- Si diffusion along the Σ9 (221)[1-10] symmetric tilt grain boundary in fcc Rh: RPBE (remark: the same calculation in r2SCAN missed its lab check) activation energy for migration of the Si–vacancy pair on Rh sites along [1-10] 0.62 eV, activation energy for migration of the Si–vacancy pair on Rh sites along [11-4] 1.30 eV, migration activation energy E_m of interstitial(cy) Si parallel to [1-10] 0.75 eV, migration activation energy E_m of interstitial(cy) Si parallel to [11-4] 2.53 eV